DFT results

At the GGA-PBE level, RuCS (space group Pmn21, orthorhombic) (-1.2% biaxial strain parallel to (100)) shows a longest center-to-vertex distance in the S coordination polyhedron of 1.756 Å and an ε⊥ (normal to the (100) plane) of 0.771 %.